Task: estimate the HSE06 hybrid DFT result for CuAuAl2Se4 in I-42m.
Answer: calculated band gap 1.35 eV

Q: What does r2SCAN+U give for La2MgCrO6 in P-1?
A: The E above hull is 0.0 meV atom⁻¹ and the volumetric mass density is 6.35 g/cm³.